Simulation summary

With GGA-PBEsol, we obtain for GaIn2Sb3(100) surface in Imm2 (6.8 Å slab) a surface formation energy of 0.50 J/m^2.
With GGA-PBEsol, we obtain for the (110) surface of PtCuAl4 in Cmme (8.9 Å film) an electron work function of 4.53 eV.
With GGA-PBEsol, we obtain for Cd substituting for Au in A15 V3Au in Pm-3n (1 in 8) a substitution energy of 1.39 eV.
Calculations on BFe2(101) surface in I4/mcm (6.3 Å slab) with MACE-MPA-0 (machine-learned potential) yield a surface formation energy of 2.75 J/m^2.
With HSE06@PBE, we obtain for the (11-20) surface of NaBiTe2 in R-3m (6.8 Å film) a calculated minimum direct band gap of 0.930 eV.
With RPBE, we obtain for a neutral cobalt-site vacancy in BiCoZr in F-43m (48-site supercell, all Δμ = 0 relative to the elemental phases) (remark: doubtful: it includes the strain energy of another functional's geometry) a formation energy E_f of 1.24 eV.
Calculations on a neutral niobium-on-tantalum antisite in ordered Ta0.25Nb0.75P in C2 (32-atom supercell) with SCAN (remark: doubtful) yield a calculated E_LUMO − E_HOMO of 0.136 eV.
With GGA-PBEsol, we obtain for GaMgY(10-10) surface in P-62m (6.2 Å slab) an electron work function of 3.05 eV.
Calculations on a (0001) thin film of NbSi2 (~13 Å thick, outermost Nb replaced by Ta) with LDA yield a density of states within about 0.2 eV of the Fermi energy of 0.681 states/eV per atom.
With GGA-PBEsol, we obtain for Na3S4Sb in I-43m a calculated minimum direct band gap of 1.847 eV.
With RPBE, we obtain for CMoNNb in P3m1 a density of states within about 0.4 eV of the Fermi energy of 0.353 states/eV per atom.
With vdW-DF, we obtain for a neutral Cd vacancy (next to 3 S and 1 Te) in Cd3SSeTe in P3m1 (36-atom cell) (remark: doubtful: the moment doesn't fit the electron count, so bands are partly filled on this k-mesh) a net magnetic moment of the simulation cell (spin only) of 0.664 μB and a largest local magnetic moment (spin contribution) of 0.123 μB.
Calculations on antimony-site scandium in Bi4Sb2Te9 in P-1 (1 in every 4 substituted) with r2SCAN+rVV10 yield a unit cell dimension a of 4.349 Å, a lattice parameter b of 10.76 Å, a cell length c of 11.50 Å, a mean dopant–neighbour distance over the 6 closest atoms of 2.970 Å and a relative change in volume per atom of -0.506 %.
Experimentally, BP (F-43m) has a Debye temperature of 980 K (sphalerite, approximate). With optB88-vdW, we obtain for zinc-blende BP an isotropic aggregate V_P of 11.34 km/s, a v_t (polycrystal) of 7.474 km/s and a Debye temperature from elastic constants of 1069 K.
As measured, Hf0.5Ti0.5O2 (orthorhombic, Pbcn) has an optical gap of 3.42 eV (film, annealed, indirect allowed transition, XPS Hf:Ti 0.38:0.62, optical absorption). With GGA-PBEsol, we obtain for ordered Hf0.5Ti0.5O2(100) surface in C2 (7.3 Å slab) a calculated energy gap of 3.18 eV.
With PW91, we obtain for BiCa2(001) surface in I4/mmm (8.5 Å slab) an ionization potential (IP) of 2.97 eV.